Calculated properties

compound & space group & theory & wavenumber of the lowest-lying optical phonon at the Brillouin zone centre (negative if imaginary) [1/cm] \\
\hline
hexagonal WMo$_3$N$_4$ & P$\bar{6}$m2 & MACE-MPA-0 (machine-learned potential) & 102.9 \\